| compound | space group | theory | result |
|---|---|---|---|
| CaAu2GaGe | P4/nmm | r²SCAN | interband contribution to ε2 at 3 eV 9.5; interband contribution to ε2 at 5 eV 6.5 |
| Nb-Rh-In compound NbRh₃In₂ | P4/mmm, no. 123 | r²SCAN | interband contribution to ε2 at 0.5 eV 43; interband contribution to ε2 at 0.75 eV 36; interband contribution to ε2 at 1 eV 36; interband contribution to ε2 at 1.25 eV 33; interband contribution to ε2 at 1.5 eV 25; interband contribution to ε2 at 2 eV 23 |
| Y-Ru-Zn compound YRuZn₂ | Pnma, no. 62 | r²SCAN | interband contribution to ε2 at 3 eV 15; interband contribution to ε2 at 5 eV 6.0 |
| La-Co-Ga compound La₇Co₂Ga₂ | Cmmm, no. 65 | r²SCAN | interband contribution to ε2 at 0.5 eV 65; interband contribution to ε2 at 0.75 eV 37; interband contribution to ε2 at 1 eV 34; interband contribution to ε2 at 1.25 eV 27; interband contribution to ε2 at 1.5 eV 24; interband contribution to ε2 at 2 eV 22 |
| Ca-Au-Zn compound Ca₂Au₃Zn | Pmm2, no. 25 | r²SCAN | interband contribution to ε2 at 0.5 eV 47; interband contribution to ε2 at 0.75 eV 25; interband contribution to ε2 at 1 eV 12; interband contribution to ε2 at 1.25 eV 10; interband contribution to ε2 at 1.5 eV 12; interband contribution to ε2 at 2 eV 9.7 |
| ytterbium gallium germanide YbGaGe | P6₃/mmc, no. 194 | r²SCAN | interband contribution to ε2 at 0.5 eV 32; interband contribution to ε2 at 0.75 eV 32; interband contribution to ε2 at 1 eV 21; interband contribution to ε2 at 1.25 eV 17; interband contribution to ε2 at 1.5 eV 24; interband contribution to ε2 at 2 eV 18 |
| V-W-Mo compound VW₂Mo₂ | C2/m, no. 12 | r²SCAN | interband contribution to ε2 at 0.5 eV 42; interband contribution to ε2 at 0.75 eV 35; interband contribution to ε2 at 1 eV 41; interband contribution to ε2 at 1.25 eV 36; interband contribution to ε2 at 1.5 eV 33; interband contribution to ε2 at 2 eV 25 |
| RuIr6Ga | P4/mmm | r²SCAN | interband contribution to ε2 at 3 eV 17; interband contribution to ε2 at 5 eV 8.9 |
| Mg2In3Sn4 | C2/m | r²SCAN | interband contribution to ε2 at 3 eV 13; interband contribution to ε2 at 5 eV 2.3 |
| LaNiNb2N4 | Cmcm | r²SCAN | interband contribution to ε2 at 3 eV 12; interband contribution to ε2 at 5 eV 9.1 |
| palladium platinum gallium antimonide Pd₂Pt₇GaSb₂ | Cmmm, no. 65 | r²SCAN | interband contribution to ε2 at 0.5 eV 53; interband contribution to ε2 at 0.75 eV 41; interband contribution to ε2 at 1 eV 38; interband contribution to ε2 at 1.25 eV 38; interband contribution to ε2 at 1.5 eV 43; interband contribution to ε2 at 2 eV 31 |
| Y-Rh-Cu compound Y₂Rh₂Cu₁₅ | R3̄m, no. 166 | r²SCAN | interband contribution to ε2 at 0.5 eV 143; interband contribution to ε2 at 0.75 eV 67; interband contribution to ε2 at 1 eV 44; interband contribution to ε2 at 1.25 eV 38; interband contribution to ε2 at 1.5 eV 29; interband contribution to ε2 at 2 eV 20 |
| Ta-Rh-Au compound Ta₂RhAu | P4mm, no. 99 | r²SCAN | interband contribution to ε2 at 0.5 eV 32; interband contribution to ε2 at 0.75 eV 39; interband contribution to ε2 at 1 eV 30; interband contribution to ε2 at 1.25 eV 34; interband contribution to ε2 at 1.5 eV 19; interband contribution to ε2 at 2 eV 25 |
| Zn3In3Ga8 | Immm | r²SCAN | interband contribution to ε2 at 3 eV 8.6; interband contribution to ε2 at 5 eV 1.7 |
| dysprosium iridium silicide DyIr₂Si₂ | P4/nmm, no. 129 | r²SCAN | interband contribution to ε2 at 0.5 eV 41; interband contribution to ε2 at 0.75 eV 32; interband contribution to ε2 at 1 eV 38; interband contribution to ε2 at 1.25 eV 28; interband contribution to ε2 at 1.5 eV 17; interband contribution to ε2 at 2 eV 16 |
| Hf-Ru-In compound Hf₅Ru₄In | P4/mmm, no. 123 | r²SCAN | interband contribution to ε2 at 3 eV 18; interband contribution to ε2 at 5 eV 14 |
| Co-Ir compound Co₃Ir | Pmm2, no. 25 | r²SCAN | interband contribution to ε2 at 3 eV 18; interband contribution to ε2 at 5 eV 6.5 |
| Mg-V-Ru compound MgV₃Ru₄ | P4/mmm, no. 123 | r²SCAN | interband contribution to ε2 at 0.5 eV 47; interband contribution to ε2 at 0.75 eV 43; interband contribution to ε2 at 1 eV 38; interband contribution to ε2 at 1.25 eV 32; interband contribution to ε2 at 1.5 eV 38; interband contribution to ε2 at 2 eV 50 |
| La-Pt-Cu compound La₃Pt₂Cu₄ | C2/m, no. 12 | r²SCAN | interband contribution to ε2 at 3 eV 13; interband contribution to ε2 at 5 eV 6.4 |
| Tm-Ag-Sn compound TmAgSn | P6̄2m, no. 189 | r²SCAN | interband contribution to ε2 at 0.5 eV 17; interband contribution to ε2 at 0.75 eV 17; interband contribution to ε2 at 1 eV 19; interband contribution to ε2 at 1.25 eV 23; interband contribution to ε2 at 1.5 eV 23; interband contribution to ε2 at 2 eV 19 |
| Ba2GaGe3 | Fmmm | r²SCAN | interband contribution to ε2 at 0.5 eV 35; interband contribution to ε2 at 0.75 eV 28; interband contribution to ε2 at 1 eV 26; interband contribution to ε2 at 1.25 eV 14; interband contribution to ε2 at 1.5 eV 8.6; interband contribution to ε2 at 2 eV 11 |
| SrLaAgZn | F-43m | r²SCAN | interband contribution to ε2 at 0.5 eV 39; interband contribution to ε2 at 0.75 eV 40; interband contribution to ε2 at 1 eV 24; interband contribution to ε2 at 1.25 eV 15; interband contribution to ε2 at 1.5 eV 12; interband contribution to ε2 at 2 eV 15 |
| L1₂-ordered Pd₃Ag | - | r²SCAN | interband contribution to ε2 at 3 eV 9.7; interband contribution to ε2 at 5 eV 4.8 |
| Hf-Zr-Ti-Nb compound HfZrTiNb | P4mm, no. 99 | r²SCAN | interband contribution to ε2 at 3 eV 16; interband contribution to ε2 at 5 eV 9.0 |
| TiPtZnAl | F-43m | r²SCAN | interband contribution to ε2 at 0.5 eV 11; interband contribution to ε2 at 0.75 eV 11; interband contribution to ε2 at 1 eV 5.6; interband contribution to ε2 at 1.25 eV 8.9; interband contribution to ε2 at 1.5 eV 36; interband contribution to ε2 at 2 eV 19 |
| palladium tin telluride Pd₁₂Sn₃Te | P4/mmm, no. 123 | r²SCAN | interband contribution to ε2 at 3 eV 11; interband contribution to ε2 at 5 eV 6.0 |
| Sr-Mg-Pd-Sn compound SrMgPdSn₂ | P4/nmm, no. 129 | r²SCAN | interband contribution to ε2 at 3 eV 9.5; interband contribution to ε2 at 5 eV 5.5 |
| magnesium gallium antimonide Mg₁₄GaSb | P6̄m2, no. 187 | r²SCAN | interband contribution to ε2 at 0.5 eV 162; interband contribution to ε2 at 0.75 eV 114; interband contribution to ε2 at 1 eV 79; interband contribution to ε2 at 1.25 eV 54; interband contribution to ε2 at 1.5 eV 42; interband contribution to ε2 at 2 eV 19 |
| Ta-Nb-Cr-Fe compound TaNbCrFe | F4̄3m, no. 216 | r²SCAN | interband contribution to ε2 at 3 eV 23; interband contribution to ε2 at 5 eV 17 |
| Mn-Co-Ir compound MnCoIr₆ | P4/mmm, no. 123 | r²SCAN | interband contribution to ε2 at 3 eV 20; interband contribution to ε2 at 5 eV 7.6 |
| tantalum gallium carbide Ta₁₀Ga₆C | P3̄1m, no. 162 | r²SCAN | interband contribution to ε2 at 0.5 eV 50; interband contribution to ε2 at 0.75 eV 40; interband contribution to ε2 at 1 eV 30; interband contribution to ε2 at 1.25 eV 25; interband contribution to ε2 at 1.5 eV 21; interband contribution to ε2 at 2 eV 25 |
| Sc3RuIr2Ge3 | Amm2 | r²SCAN | interband contribution to ε2 at 3 eV 18; interband contribution to ε2 at 5 eV 10 |